P diffusion along the coincidence interface between Ir (111) and the O-terminated (0001) face of α-quartz SiO₂ (surface cell ratio 13:4, misorientation 13.9°, ε1 = -0.4% and ε2 = -0.4% in SiO₂) was studied in RPBE (remark: the same calculation in r2SCAN missed its lab check; an idealized interface; metastable, as the host can rebuild around the defect), where its migration barrier of the P interstitial or interstitialcy (along [-101]) equals 1.57 eV and its migration barrier of the P interstitial or interstitialcy (along [1-21]) equals 1.57 eV.